Crystal  Symmetry  System  experiment  Functional  Remark  Result
La₂NiGaSb₄  P-4m2  -  -  PET-OMat-S (machine-learned potential)  -  enthalpy of formation -0.7 eV/atom
GeSi3O8  C2  +2.4% biaxial strain in the (001) plane  -  r2SCAN  -  unit-cell edge length a 7.238 Å; b lattice parameter 7.232 Å; lattice parameter c 6.961 Å; ρ 2.597 g/cm3; average nearest-neighbor distance 1.625 Å; minimum first-shell coordination distance d_min of O 1.611 Å
cubic PbTiO3  Pm-3m  -  PbTiO3 (P4mm): bulk modulus = 81.56 GPa  r2SCAN  -  compression modulus 193 GPa
ordered Mg₀.₂Cd₀.₈Se₀.₄Te₀.₆  I-4m2  -0.75% uniaxial strain along [110]  -  PBEsol  -  unit-cell edge length a 4.475 Å; lattice parameter c 31.15 Å; ρ 5.404 g/cm3; average nearest-neighbor distance 2.708 Å; minimum first-shell coordination distance d_min of Mg 2.593 Å; maximum first-shell bond length around magnesium 2.593 Å
ordered TiSi₀.₅Ge₀.₅  C2/m  +2.4% biaxial strain in the (001) plane, other dimensions held  -  PBE  without LO-TO splitting  highest phonon wavenumber at q = 0 (without LO–TO splitting) 341 cm-1
Rb2O  R-3m  -  -  PBE  -  calculated bandgap 0.2 eV
ZrTaNb2N4  P3m1  +2.4% biaxial strain in the (0001) plane, other dimensions held  -  PBE  -  electronic DOS in a window of about ±0.2 eV centered on the Fermi energy 0.253 states/eV per atom
Mg₂MnSe₃  C2/m  +1% biaxial strain in the (100) plane  -  LDA  -  calculated bandgap 0.7 eV